According to LDA (VWN), AuCu3-type uranium trialuminide (111) (4.9 Å film) (remark: not the ground state) has a net magnetic moment μ of 0.64 μ_B/atom.